When a substitutional Rh impurity at the In site (RhIn) in bixbyite In2O3 (charge +2, spin 1, on the In site with 6 O at a mean 2.18 Å, about Ci symmetry, nucleus: In with 6 O at 2.10 to 2.45 Å, 3.39 Å from the atom with the most spin, mean of 2 alike) is calculated with HSE (remark: the isotropic part lacks core polarization), the ¹¹⁵In HFC tensor principal value closest to zero is -4.25 MHz, the A(¹¹⁵In) principal value (second largest in magnitude) is 4.64 MHz and the ¹¹⁵In HFC tensor principal value of greatest magnitude is -6.02 MHz.
When Mg on Zn's site next to W on In's site in InGaZnO4 (P2/m) (Ga and Zn ordered in rows, charge +2, spin 1/2, on the In site with 6 O at a mean 2.19 Å, about C1 symmetry, nucleus: In with 6 O at 2.13 to 2.31 Å, 3.33 Å from the atom with the most spin) is calculated with HSE (remark: sensitive to the k-mesh; the isotropic part lacks core polarization), the ¹¹⁵In HFC tensor principal value closest to zero is 38.6 MHz, the A(¹¹⁵In) principal value (second largest in magnitude) is 38.9 MHz and the ¹¹⁵In HFC tensor principal value of greatest magnitude is 40.6 MHz.